DFT results

Sn-119 Moessbauer spectrometry of Sr₂InSn₂ (space group P4/mnc) was studied in DFT (r2SCAN), where its Sn IS vs. CaSnO₃ or SnO₂ equals 2.14 mm/s, its tin quadrupole splitting Δ equals 2.10 mm/s, its Sn-site V_zz equals -25.3 ×10²¹ V/m² and its EFG asymmetry parameter η at the Sn site equals 0.11.

Within DFT (r2SCAN), PuNiAsN (space group P4/nmm) is found to have a magnitude of the Pu spin magnetic moment with spin-orbit coupling of 3.56 μB and a magnitude of the N spin magnetic moment with spin-orbit coupling of 0.30 μB.